HSE06 gives a Hf atom (bonded to 6 O at 2.04 to 2.30 Å and 1 H at 2.07 Å; bonded to the added H; 1.4 Å into the monoclinic HfO2 from the interface) at an O vacancy with added 2 H (charge +2; 0.9 Å into the monoclinic HfO2 from the interface) in a stack of monoclinic HfO2(001) on amorphous SiO2 (remark: one small model of the interface) a ground-state IAO charge of Hf of 1.59 e. HSE06 gives a Hf atom (bonded to 6 O at 1.93 to 2.23 Å; 5.9 Å into the amorphous HfO2 from the interface) in a stack of amorphous Al₂O₃ capped with amorphous HfO₂ (remark: one small model of the interface) a ground-state IAO charge of Hf of 1.54 e.